Calculated properties

* Al3Ga2N3As2 in C2: DFT (LDA) me* 0.14 mₑ
* Sr2Zn3Al4Si in No. 115, neutral H at an interstitial site (H_i), 30-atom cell, from the pure elements: hybrid DFT (HSE06) (remark: doubtful: it includes the strain energy of another functional's geometry) defect formation energy 0.28 eV
* Ba3Pd2Ag7 in No. 12: DFT-PBEsol a-axis lattice constant 9.895 Å, lattice constant b 5.713 Å, c lattice constant 9.993 Å
* CaAl2O4 in P21/m, Rh substituting for Ca, 1 in 4: PBEsol+DMFT largest persistent d-electron local moment in the paramagnet 2.729 μB, highest instantaneous on-site magnetic moment of the d electrons 2.773 μB